First-principles data

PBE0-D3(BJ)/SMD//B3LYP-D4 with 12 explicit outer waters predicts that [Fe(H2O)6]³⁺ + C4H4NO2⁻ ⇌ [Fe(C4H5NO2)(OH)(H2O)4]²⁺ + H2O in water (ligand, in any protonation state: succinimidate) (remark: the same calculation in ωB97M-V/SMD missed its lab check; the method's mean absolute error on like measurements is 2.2 log units; a structure keeps a stray imaginary mode) has a log10 K_assoc at T = 25 °C of 6.4.